According to r2SCAN+rVV10, HfCl4 adsorbed on a full inhibitor layer of acetylacetone (enol) (bound by Hacac + OH* → C5H7O2* + H2O; 2.8 per nm²), less one molecule per cell, on wurtzite CoO(0001) with 5.7 bridging OH per nm² (a model of native cobalt oxide) (1.40 nm² supercell) has a shortest distance from the molecule's Hf to the surface's O of 2.01 Å, a vertical position of the precursor's Hf atom relative to the topmost non-hydrogen atom of the unperturbed layer, positive above of -1.1 Å and a sum of the Bader net atomic charges over the adsorbed molecule of -0.23 e.
At the r2SCAN+rVV10 level, tetrakis(ethylmethylamido)hafnium adsorbed on OH/H-terminated Si(100)-(2×1) (one of each per dimer, all OH on the same side of the dimer row) (1.18 nm² supercell) (remark: crowded by its periodic images) shows a shortest distance from the molecule's Hf to the surface's O of 2.43 Å, a shortest distance from the molecule's N to the surface's H of 1.68 Å and a maximum Hf-N bond strain in the molecule on adsorption of 5 %.